Within DFT (r2SCAN), the point defect V_Mg× in orthorhombic As₂Mg₂NiRh (space group Pmn2₁, orthorhombic) (Mg-rich growth conditions) is found to have a formation energy of 0.90 eV.

The point defect V_O× in monoclinic Al₆MgO₁₆Sc₄ (space group Cm, monoclinic) (O-rich growth conditions) was studied in DFT (r2SCAN), where its formation energy equals 6.71 eV.

A neutral O vacancy in Hg4Ti6Ta4O25 (space group P-1) (O-rich) was studied in r2SCAN+U, where its formation energy equals 0.33 eV.

The point defect V_Pt× in orthorhombic Ge₆Pt₁₁ (space group Amm2, orthorhombic) (Pt-rich growth conditions) was studied in DFT (r2SCAN), where its formation energy equals 0.18 eV.

A neutral Cu vacancy in Cu6HfWTe4Se4 (space group F-43m) (Cu-rich) was studied in DFT (r2SCAN), where its formation energy equals 0.91 eV.

Within r2SCAN+U, the point defect V_Mn× in monoclinic GeMg₃₅Mn₄O₄₀ (space group Cm, monoclinic) (Mn-rich growth conditions) is found to have a formation energy of 0.13 eV.

Within DFT (r2SCAN), the point defect V_Lu× in orthorhombic FeLuO₃ (Lu-rich growth conditions) is found to have a formation energy of 10.31 eV.

Within DFT (r2SCAN), a neutral Cd vacancy in HgCd2ZnO4 (space group I-4) (Cd-rich) is found to have a formation energy of 5.22 eV.

Within DFT (r2SCAN), the point defect V_Sc× in orthorhombic AsSSc (space group Pnma, orthorhombic) (Sc-rich growth conditions) is found to have a formation energy of 5.64 eV.

The point defect V_O× in cubic Ir₃O₁₁Th₃ (space group Pn3̄, cubic) (O-rich growth conditions) was studied in DFT (r2SCAN), where its formation energy equals 3.22 eV.

The point defect V_Bi× in rhombohedral Bi₂Te₃ (space group R3̄m, rhombohedral) (Bi-rich growth conditions) was studied in r2SCAN+rVV10, where its formation energy equals 2.75 eV.

The point defect V_N× in cubic Hf₅N₈Th (space group P4₃32, cubic) (N-rich growth conditions) was studied in DFT (r2SCAN), where its formation energy equals 3.63 eV.

Within r2SCAN+rVV10, the point defect V_Cd× in orthorhombic Cd₂Cu₂In₃LiSe₈ (space group Pmm2, orthorhombic) (Cd-rich growth conditions) is found to have a formation energy of 2.85 eV.

Within DFT (r2SCAN), the point defect V_Mg× in tetragonal Ag₄Al₃CrMg₈Te₁₆ (space group P4̄m2, tetragonal) (Mg-rich growth conditions) is found to have a formation energy of 3.31 eV.

The point defect V_O× in 4H-BaO₃Ru (space group P6₃/mmc, hexagonal) (O-rich growth conditions) was studied in DFT (r2SCAN), where its formation energy equals 3.29 eV.

Within DFT (r2SCAN), a neutral N vacancy in Mg3AsN (space group Cmcm) (N-rich) is found to have a formation energy of 2.83 eV.

The point defect V_S× in rhombohedral As₂Ca₂SZn₂ (space group R3̄m, rhombohedral) (S-rich growth conditions) was studied in r2SCAN+rVV10, where its formation energy equals 5.37 eV.

The point defect V_O× in triclinic CuErO₆Y₂ (space group P1̄, triclinic) (O-rich growth conditions) was studied in DFT (r2SCAN), where its formation energy equals 2.22 eV.

Within DFT (r2SCAN), the point defect V_In× in cubic InRh₂Sc (space group Fm3̄m, cubic) (In-rich growth conditions) is found to have a formation energy of 3.40 eV.

The point defect V_Se× in monoclinic AuPtSe₄ (space group P2/m, monoclinic) (Se-rich growth conditions) was studied in r2SCAN+D4, where its formation energy equals 0.78 eV.

The point defect V_W× in monoclinic La₂O₁₂TaWY₃ (space group C2, monoclinic) (W-rich growth conditions) was studied in DFT (r2SCAN), where its formation energy equals 1.72 eV.

Within r2SCAN+U, the point defect V_O× in tetragonal AlNiO₄Sc (space group P4₁22, tetragonal) (O-rich growth conditions) is found to have a formation energy of 6.29 eV.

Within DFT (r2SCAN), the point defect V_Mn× in tetragonal MnSb₂Sm (space group P4/nmm, tetragonal) (Mn-rich growth conditions) is found to have a formation energy of 0.45 eV.

Within DFT (r2SCAN), a neutral O vacancy in Ca2RuO4 (space group Pbca) (O-rich) is found to have a formation energy of 4.02 eV.

Within r2SCAN+D4, the point defect V_S× in hexagonal ordered W₀.₇₅Mo₀.₂₅S₂ (space group P6̄m2, hexagonal) (S-rich growth conditions) is found to have a formation energy of 3.08 eV.

Within r2SCAN+U, the point defect Vac_O× in tetragonal Li₃O₄V (space group I4̄2m, tetragonal) (O-rich growth conditions) is found to have a formation energy of 5.72 eV.

The point defect V_Ga× in tetragonal GaMgRh₂ (space group P4/mmm, tetragonal) (Ga-rich growth conditions) was studied in DFT (r2SCAN), where its formation energy equals 3.80 eV.

Within DFT (r2SCAN), the point defect V_Se× in rhombohedral Ba₇Bi₃NaSe₃ (space group R3, rhombohedral) (Se-rich growth conditions) is found to have a formation energy of 4.88 eV.

A neutral Cu vacancy in CuAlGeSiP4 (space group Pc) (Cu-rich) was studied in DFT (r2SCAN), where its formation energy equals 1.49 eV.

Within DFT (r2SCAN), the point defect V_Ca× in cubic CaPtSi (space group P2₁3, cubic) (Ca-rich growth conditions) is found to have a formation energy of 3.42 eV.

The point defect V_Pb× in orthorhombic Au₃Ni₂Pb₅Y₅ (space group Imm2, orthorhombic) (Pb-rich growth conditions) was studied in DFT (r2SCAN), where its formation energy equals 2.59 eV.

Within r2SCAN+rVV10, the point defect V_Te× in rhombohedral BiHg₂K₁₂Te₅ (space group R3m, rhombohedral) (Te-rich growth conditions) is found to have a formation energy of 3.88 eV.